Simulation summary

Within HSE06, the complex formed by substitutional hafnium on the indium site and a missing indium atom (Hf_In–V_In) in bixbyite indium oxide (charge -1, spin 1/2, on the In site with 6 O at a mean 2.18 Å and the In site with 6 O at a mean 2.19 Å, about C1 symmetry, nucleus: In with 6 O at 2.14 to 2.20 Å, 4.5 Å from the atom with the most spin) (remark: this charge is never the stable one) is found to have an indium-115 quadrupole coupling constant eQV_zz/h of 150 MHz, a ηQ of 0.25, a N↑ − N↓ in the atom's Voronoi cell of 0.000 electrons, an integrated s spin density inside the atomic PAW sphere of -0.001 electrons and a Nd↑ − Nd↓ in the atom's PAW sphere of 0.001 electrons.